Task: estimate the r2SCAN+rVV10 result for the etch step (*O)3Si(OH) + HF(g) → (*O)2SiF(OH) + *OH (HF breaking the Si-O back bond) on α-cristobalite SiO2(101) with 4.9 single silanols per nm² (1.63 nm² cell) (remark: not checked against measurements).
Answer: adsorption energy before reaction (negative if bound) -0.72 eV, reaction energy (from the separated reactants to the product) 0.06 eV and reaction energy (from the separated reactants to the product, at the best site found) -0.47 eV

Task: estimate the ωB97M-V//PBE0-D3(BJ) result for gaseous NbCl5 (10 Pa in 100 Pa of N2) (remark: not checked against measurements).
Answer: log10 of the equilibrium fraction of formula units that are monomers (100 °C) 0.0, log10 of the equilibrium fraction of formula units that are monomers (200 °C) 0.0, log10 of the equilibrium fraction of formula units that are monomers (300 °C) 0.0 and log10 of the equilibrium fraction of formula units that are monomers (400 °C) 0.0

Q: What does r²SCAN give for the H_i defect in sinoite (Si2N2O) (charge +1)?
A: The Bader charge of N (mean over 2 atoms 2.8 Å from the defect's centre) is -2.30 e, the Bader charge of N (one atom 2.9 Å from the defect's centre) is -2.31 e, the Bader charge of Si (one atom 3.0 Å from the defect's centre) is 3.13 e, the Bader charge of N (one atom 3.0 Å from the defect's centre) is -2.30 e, the Bader charge of Si (mean over 2 atoms 3.2 Å from the defect's centre) is 3.13 e and the Bader charge of O (one atom 3.3 Å from the defect's centre) is -1.64 e.

Task: estimate the ωB97M-V//ωB97X-D3(BJ) result for the gas-phase dissociation GaMe2(acac)⁻ → GaMe2⁻ + acac (acac: acetylacetonato) (remark: not checked against measurements).
Answer: dissociation energy at 0 K 4.03 eV

Q: What does LAK ΔSCF on r2SCAN geometries give for an O atom (neighbours Ga at 1.81 Å (which has 4 O), In at 2.15 Å (6 O), In at 2.16 Å (4 O); 2.86 Å from the defect) at an O vacancy holding one H (charge -1; as H on metal; the missing O was bonded to 2 In, 1 Ga and 1 Zn; nearest metals Ga at 2.1 Å, In at 2.1 Å, Zn at 2.4 Å, In at 2.5 Å and In at 3.6 Å) in a-InGaZnO (In:Ga:Zn = 3:2:1) (remark: not checked against measurements; a learned potential made the glass; metals trap two of the electrons, and in HSE06 such forms are almost never as stable as charge +1; includes a lasting rearrangement of the glass; without the cell's charged background, about 0.2 eV higher per unit of positive charge)?
A: The core-level O 1s binding-energy shift (relative to its element's mean in the defect-free film) is -0.52 eV.

Q: What does r²SCAN give for scandium-doped wurtzite AlN (41.7% of cation sites) ((0001) film at +2% biaxial strain, one quasi-random Al28Sc20N48 cell) (remark: not checked against measurements)?
A: The lattice constant a is 3.373 Å and the lattice constant c is 4.831 Å.

Task: estimate the r²SCAN result for Ru2Al3 in I4/mmm (Os2Al3-type structure, in tension along [100], other stresses relaxed).
Answer: lowest phonon frequency (over a small supercell's wavevectors without the translations, negative if imaginary, at 12.5% tensile strain) 1.90 THz

Task: estimate the harmonic transition-state theory on r2SCAN+rVV10//rev-vdW-DF2 result for the loss of one H atom from adsorbed HCHO to the Cu(111) surface, leaving HCO* and H* (remark: the same calculation in rev-vdW-DF2 missed its lab check on barriers).
Answer: log10 of the forward rate constant in s⁻¹ (200 °C) 6.7, log10 of the forward rate constant in s⁻¹ (300 °C) 7.8, log10 of the forward rate constant in s⁻¹ (400 °C) 8.7, log10 of the backward rate constant in s⁻¹ (300 °C, per site at unit coverages) 8.2 and log10 of the reaction probability per collision from the gas (300 °C) -3.9

Task: estimate the r2SCAN+rVV10//rev-vdW-DF2 result for OH* → H* + O* on O-precovered Ru(10-15) (8.9 O atoms/nm²) (1.35 nm² cell) (remark: the same calculation in rev-vdW-DF2 missed its lab check on clean surfaces' barriers; the barrier may be too high, as the path starts above the reactants' lowest state; the layer rearranges into a higher form than its reference, and a lower one may exist; the search may have missed a lower arrangement of the layer).
Answer: energy of the transition state less that on the clean surface, both relative to the gas 1.27 eV

Task: estimate the r2SCAN+rVV10//PBE0-D3(BJ) result for the gas-phase reaction CH3C(CH2)OH → CH3CCH + H2O (remark: not checked against measurements).
Answer: reaction enthalpy at 298 K 140.2 kJ/mol

Q: What does r2SCAN+rVV10 give for tetragonal (P42/nmc) HfO2 with In on 6.25% of the cation sites and compensating vacancies on 1.56% of the O sites (clamped to the polar phase's (111) plane at +2% biaxial strain, in its own lowest orientation, one quasi-random Hf30In2O63 cell) (remark: not checked against measurements; the tetragonal cell is distorted, and is tetragonal only on average)?
A: The mean optical permittivity is 4.66.

Task: estimate the HSE06-D3(BJ)//r2SCAN+rVV10 result for the reaction O-H* + HfCp(NMe2)3 → O-Hf(C5H5)(NMe2)2* + HNMe2 (HfCp(NMe2)3 = (cyclopentadienyl)tris(dimethylamido)hafnium) at a full inhibitor layer of 1,3-dimethylimidazol-2-ylidene (bound by IMe + H* → C5H9N2*; 0.8 per nm²) on amorphous HfO2 with 6.7 OH/nm² (1.19 nm² cell) (remark: not checked against measurements; one patch of a glass that a learned potential made; the top may be a constrained point on the way into the layer).
Answer: transition-state energy (relative to the separated reactants) -1.01 eV and shift of the transition-state energy by the inhibitor (inhibited less uninhibited surface, each at its best site) 0.74 eV

Q: What does HSE06 on r2SCAN+rVV10 geometries give for a free-standing ZrO2 slab (parent phase: polar orthorhombic Pca21, orientation: (001), cation layers: 6) (polar axis c, with 1 × (O replaced by N on the positive face and H⁺ added on the negative face) per 27 Å² cell) (remark: this method missed its lab check; sensitive to the arrangement of H; the k-mesh can miss a band edge)?
A: The ionisation energy (from the bulk band edge, polarization's positive face) is 8.95 eV and the ionisation energy (from the bulk band edge, polarization's negative face) is 7.46 eV.

Task: estimate the ωB97X-D3(BJ) result for gaseous CFCl (name: chlorofluoromethylene).
Answer: C-F distance 1.298 Å, C-Cl distance 1.734 Å and Cl-C-F angle 107 degrees

Q: What does r²SCAN give for the Σ81 (778)[1-10] symmetric tilt grain boundary in bcc Mo?
A: The shortest Mo-Mo distance is 2.39 Å.

Q: What does PBE0-D3(BJ) give for gaseous CH3NHCCH?
A: The shortest C-H distance is 1.060 Å, the longest C-H distance is 1.09 Å, the C-C distance is 1.20 Å, the shortest C-N distance is 1.340 Å, the longest C-N distance is 1.45 Å and the N-H distance is 1.01 Å.